{"compound": "amorphous InGaZnO4 with a low mass density of 5.53 g cm⁻³", "system": "O atom (bonded to 1 In and 2 Ga; 2.81 Å from the defect) at an O vacancy holding one H (charge +1; as H on metal; the missing O was bonded to 1 In, 1 Ga and 1 Zn; nearest metals Ga at 1.7 Å, Zn at 2.0 Å, In at 2.3 Å, Ga at 2.8 Å and Ga at 3.3 Å)", "method": "DFT (r2SCAN)", "remark": "not checked against measurements; a learned potential made the glass; includes a lasting rearrangement of the glass; without the cell's charged background, about 0.2 eV higher per unit of positive charge; with the core hole its sign may differ", "O 1s binding energy shift in the initial-state approximation, relative to the O mean in the pristine film [eV]": 0.93, "initial-state O 1s core-level binding energy shift relative to the same atom in the defect-free structure [eV]": 0.07}